MACE-MPA-0 (machine-learned potential) predicts that Cd3Ga2O6 (R3m) has a compression modulus of 122 GPa.